Computed values

[r2SCAN+rVV10] AuScSnTe3 (P21/m): hull distance = 72 meV per atom, cohesive energy Ec = 3.81 eV/atom, ρ_calc = 7.40 g/cm^3, formation energy with SOC = -0.627 eV/atom